crystal; space group; system; functional; remark; result
wurtzite AlN doped with 16.7% B on the cation sites, with the dopants aligned in continuous columns along the c axis; -; unstrained Al40B8N48 supercell; DFT (LDA); the same calculation in r2SCAN+rVV10 missed its lab check; "optical permittivity perpendicular to c 4.58; optical permittivity along c 4.78"
reaction Al(C2H5)2(Cp)* → Al(C2H5)2* + (Cp)* on Al-terminated γ-TiAl(110); -; -; harmonic transition-state theory on RPBE//rev-vdW-DF2; "no saddle was found on the path; a reactant or product has no intact minimum; further bonds break past the saddle; the reactant is unbound in this method, so this means little"; "log10 of the forward rate constant in s⁻¹ (200 °C) 11.3; log10 of the forward rate constant in s⁻¹ (300 °C) 11.7; log10 of the forward rate constant in s⁻¹ (400 °C) 12.1"
NiAl; Pm-3m; isolated 3 nm thick (100) slab, 21-atomic-layer slab with two Al-terminated surfaces; RPBE on rescaled r²SCAN geometries; this method missed its lab check on elements' work functions; work function 3.85 eV
rutile TiO2; P42/mnm; titanium vacancy (VTi), charge -3, spin 1/2, about C1 symmetry, nucleus: O with 3 Ti at 1.93 to 2.01 Å, 2.66 Å from the atom with the most spin; PBEsol on HSE06 geometries; "this charge is never the stable one; the sign means little, as η is near 1"; quadrupole coupling eQVzz/h of ¹⁷O 0.79 MHz
MoO2F2(g) + 3 CH3CH(CH3)OH(g) → Mo(s) + 3 CH3C(CH3)O(g) + 2 H2O(g) + 2 HF(g); -; -; rev-vdW-DF2; this method missed its lab check, putting depositions too far uphill; "electronic reaction energy 2.63 eV; reaction free energy with each gas at 1 bar (200 °C) 0.14 eV; reaction free energy with each gas at 1 bar (300 °C) -0.33 eV; reaction free energy with each gas at 1 bar (400 °C) -0.80 eV"
gas-phase dissociative electron attachment e⁻ + InCl3(OMe2) → InCl2(OMe2)⁻ + Cl; -; -; B2GP-PLYP-D3(BJ)//ωB97X-D3(BJ); not checked against measurements; thermochemical threshold energy at 0 K 1.05 eV
3C-SiC; -; substitutional bismuth impurity at the carbon site (BiC), defect charge +1, carrier-phonon scattering not included; HSE06 (partly with r²SCAN force constants) + T-matrix and Boltzmann transport; "the same calculation in r2SCAN missed its lab check on dopants that give free carriers; the defect's scattering is probably a little low"; "lattice thermal conductivity at 300 K (1e17 defects/cm³) 536 W/(m K); lattice thermal conductivity at 300 K (1e18 defects/cm³) 505 W/(m K); lattice thermal conductivity at 300 K (1e19 defects/cm³) 378 W/(m K); lattice thermal conductivity at 300 K (1e20 defects/cm³) 152 W/(m K)"
gaseous Li(O2CH); -; name: (formato)lithium; binary-encounter-Bethe (BEB) theory on Hartree-Fock orbitals with an ωB97M-V threshold; not checked against measurements; "total electron-impact ionization cross section at 100 eV 6.13 Å²; total electron-impact ionization cross section at 200 eV 5.21 Å²; total electron-impact ionization cross section at 500 eV 3.23 Å²; total electron-impact ionization cross section at 1000 eV 2.01 Å²"
O_i point defect near the interface of a-HfO2 on a-InGaZn4O7; -; z = 4.3 Å into a-HfO2 (z = 0 at interface 1), bonding neighbors: q = +2, 2 Hf + 1 O, and q = -2, 3 Hf; DFT (r2SCAN); "one site in one model; the glass itself may hold the carrier; not converged with the cell's size; the same calculation in HSE06 missed its lab check"; "transition level above valence band of amorphous InGaZn4O7 (+2/+1) 0.72 eV; transition level above valence band of amorphous InGaZn4O7 (0/-2) 1.09 eV"
V_O+2H near the interface of a-SiO2 on a-InGaZnO4 (model 2); -; depth in a-SiO2 = 1.7 Å, relative to interface 1; DFT (r2SCAN); "one site in one model; includes a wider rearrangement of the stack; the passivant doesn't stay bonded at the defect; its depth differs with its charge; not checked against measurements"; binding energy (positive if bound) relative to 2 free H atoms (charge +2 before and after) 6.09 eV
the reaction (EtCp)* → cyclo[C(CHCH3)CHCHCHCH]* + H* on Ni/Si-terminated NiSi(111); -; -; optB88-vdW//rev-vdW-DF2; "the same calculation in rev-vdW-DF2 missed its lab check; the barrier may be too low, as DFT didn't follow the whole path"; activation barrier from the adsorbed reactant 1.36 eV
amorphous phase of In-Ga-Zn-O with 3:2:1 cation stoichiometry; -; O atom (neighbours Ga at 1.83 Å (which has 4 O), In at 2.07 Å (5 O), In at 2.17 Å (6 O)), quenched structure 1, no defects; HSE06 ΔSCF on r²SCAN geometries; "not checked against measurements; a learned potential made the glass"; core-level O 1s binding-energy shift (relative to its element's mean in the defect-free film) 0.23 eV